Simulation summary

MoSeS (P-3m1, no. 164) was studied in r2SCAN+rVV10, where its layer exfoliation energy equals 21.0 meV/Å², its exfoliation energy E_exf equals 64 meV/atom, its exfoliation energy relative to a lower-energy bulk stacking equals 22.9 meV/Å² and its vacuum level shift ΔE_vac across the layer equals 0.74 eV. PbC10N2H8Br2 (C2/m, no. 12) was studied in r2SCAN+rVV10, where its layer exfoliation energy equals 17.5 meV/Å², its exfoliation energy E_exf equals 39 meV/atom and its ionization potential of the 2D sheet equals 5.34 eV.